First-principles data

According to HSE06 on r2SCAN geometries, an In atom (bonded to 6 O; 3.36 Å from the defect) at an O vacancy holding one H (charge +1; as H on metal; the missing O was bonded to 1 In and 2 Ga; nearest metals Ga at 2.1 Å, In at 2.3 Å, Ga at 2.7 Å, Ga at 3.3 Å and In at 3.5 Å) in a-In-Ga-O (cation ratio In:Ga = 3:1) (remark: such values missed their lab check, which had only other elements; a learned potential made the glass) has a ¹¹⁵In quadrupolar coupling constant C_Q of 191 MHz.
At the r2SCAN with semicore states level, an In atom (bonded to 5 O at 2.07 to 2.22 Å) in amorphous phase of In-Ga-Zn-O with 1:2:1 cation stoichiometry (undefected host, quenched structure no. 1) (remark: such values missed their lab check, which had only other elements; a learned potential made the glass) shows a ¹¹⁵In quadrupolar coupling constant C_Q of 168 MHz.
At the HSE06 on r2SCAN geometries level, an In atom (with a share of the trapped electrons; neighbours O at 2.07, 2.30 and 2.56 Å; H at 2.07 Å; nearest metal In at 2.84 Å; 1.93 Å from the defect) at an O vacancy holding one H (charge -1; as H on metal; the missing O was bonded to 2 In and 1 Zn; nearest metals In at 1.9 Å, In at 2.0 Å, In at 2.6 Å, Ga at 3.2 Å and Ga at 3.3 Å) in amorphous InGaZnO4 (cooled at 270 K/ps) (remark: such values missed their lab check, which had only other elements; a learned potential made the glass; metals trap two of the electrons, and in HSE06 such forms are almost never as stable as charge +1; includes a lasting rearrangement of the glass) shows a ¹¹⁵In quadrupolar coupling constant C_Q of -505 MHz and an asymmetry parameter η of the electric field gradient tensor of 0.17.
At the r2SCAN with semicore states level, an In atom (bonded to 6 O at 2.07 to 2.30 Å) in a-In-Ga-O (cation ratio In:Ga = 1:1) (undefected host, quenched structure no. 2) (remark: such values missed their lab check, which had only other elements; a learned potential made the glass) shows a ¹¹⁵In quadrupolar coupling constant C_Q of -286 MHz.